Simulation summary

GGA-PBEsol gives monoclinic CaPbSn₂Te₄ (space group P2/m) a volume of 32.0 Å³/atom.
HISS gives IrAuSn4 (space group P4/mmm) a volume of 22.6 Å³/atom.
r²SCAN gives Cd3Hg2Se5 (space group R3m) a volume of 29.1 Å³/atom.
TM predicts that hexagonal GeC (space group P6̄m2) (-2% (0001) biaxial strain) has a volume of 11.6 Å³/atom.